Simulation summary

crystal; case; functional; remark; result
amorphous In-Ga-Zn oxide (In:Ga:Zn = 1:3:6); "Ga atom (bonded to 4 O; 3.92 Å from the defect) at an O vacancy (charge 0; the missing O was bonded to 2 Ga and 2 Zn; nearest metals Ga at 1.5 Å, Zn at 1.6 Å, Zn at 2.3 Å, Ga at 2.7 Å and Ga at 3.5 Å)"; LAK on r2SCAN geometries; "such values missed their lab check; a learned potential made the glass"; quadrupole coupling C_Q of ⁷¹Ga 20.0 MHz
non-crystalline In–Ga–Zn oxide with [In]:[Ga]:[Zn] = 3:2:1; "O atom (bonded to 2 In and 1 Zn; 3.15 Å from the defect) at an O vacancy holding two H (charge 0; as two H on metals; the missing O was bonded to 1 In and 2 Ga; nearest metals Ga at 2.1 Å, In at 2.1 Å, Ga at 2.4 Å, Ga at 3.2 Å and In at 3.7 Å)"; r2SCAN; "not checked against measurements; a learned potential made the glass; with the core hole its sign may differ"; "initial-state O 1s binding-energy shift (relative to its element's mean in the defect-free film) -0.41 eV; initial-state O 1s binding-energy shift (relative to the same atom without the defect) 0.11 eV"